Formula; Space group; Case; Functional; Remark; Result; observed
Pd₅PtC₂; C2; -; HSE06; -; calculated band gap 0.00 eV; -
Ba₂MgN₆Si₆O₆; R3̄; -; SevenNet-l3i5 (machine-learned potential); -; lowest optical phonon at the zone centre (negative if imaginary) 59.01 cm⁻¹; -
Hf₂TlC MAX phase; -; +3% [0001] uniaxial strain; LDA; -; density of states within about 0.2 eV of the Fermi level 0.249 states/eV per atom; -
WOBr₃; C2/m; -; r2SCAN+rVV10; -; calculated band gap 0.00 eV; -
CaScCu2Ge2; P-3m1; -; HSE06; doubtful: it includes the strain energy of another functional's geometry; formation energy -0.60 eV/atom; -
BaHgZn₂; R3m; -; vdW-DF-cx; -; "density of states within about 0.2 eV of the Fermi level 0.672 states/eV per atom; mean Fermi velocity 4.611 10⁵ m/s"; -
AgHgSI; Pmma; -; HSE06; -; "calculated smallest direct gap 2.330 eV; hole mass (harmonic mean over directions) 1.300 m_e"; -
NbRu₂Zn; Fm3̄m; lattice parameters set to WRu₂Zn values; MACE-MPA-0 (machine-learned potential); -; "longitudinal speed of sound in a polycrystal 6.527 km/s; transverse speed of sound in a polycrystal 3.313 km/s; elastic Debye temperature 454.8 K"; -
FeB-type TiSi; Pnma; +1.5% shear deformation between [010] and [001]; rMS-RPBEl; -; calculated band gap 0.00 eV; unstrained TiSi (Pnma): band gap = 0 eV (metallic, no gap)
Zn₆TeS₅; P31m; -; PET-OMat-S+D3(BJ) (machine-learned potential); -; volume 20.8 Å³/atom; -
Ag₃NbS₃Se; R3m; -; PBEsol; -; volume 26.5 Å³/atom; -
Sn₈GePb₇; P4̄; P = 1 GPa; r2SCAN; -; "lattice constant a 6.625 Å; lattice constant c 13.27 Å; density 7.051 g/cm³; mean distance to the nearest neighbour 2.825 Å; shortest distance from Pb to its first shell of neighbours 2.758 Å; longest distance from Pb to its first shell of neighbours 2.955 Å"; -